Computed values

WAsBr, P_As in a sheet, +2% in-plane biaxial strain, 1 in 12 substituted by LAK (remark: doubtful) → electron affinity 5.01 eV
cubic Laves phase SrPd2, Ba_Sr, 12.5% Ba doping by rev-vdW-DF2 → density of states within about 0.4 eV of the Fermi level 0.425 states/eV per atom
LiAg7 [Fm-3m], Ni substituting for Ag (next to 12 Ag), 1 in 28 by DFT-LDA → density of states within about 0.4 eV of the Fermi level 0.314 states/eV per atom
Li2AgSb [Cmcm], Bi substituting for Sb, 1 in 8 by DFT (PBE) → lattice constant a 8.111 Å, lattice constant b 7.418 Å, lattice constant c 5.547 Å, mean distance from the doped site to its 10 nearest neighbours 3.009 Å, change in volume per atom 0.633 %
Ga4Al2SbPAs4 [C2, #5] by DFT (PBEsol) → formation energy -0.32 eV per atom
ferroelectric orthorhombic HfO2, neutral v_Hf, 24 atoms per supercell by DFT (PBEsol) (remark: doubtful: the moment doesn't fit the electron count, so bands are partly filled on this k-mesh) → calculated widest gap near the Fermi level 4.232 eV, calculated gap between filled and empty levels 0.000 eV; vs measured: undoped HfO2 (phase not stated): band gap 5.6 eV
ordered AlAs0.25Sb0.75 [R3m, #160], (11-20) surface, 6.4 Å slab by PBE+D3(BJ) (remark: doubtful: it includes the strain energy of another functional's geometry) → surface energy 0.78 J/m²
PbSnTe2 [P4/mmm], (110) surface, 12.7 Å film by DFT (PBEsol) → surface energy 0.22 J/m²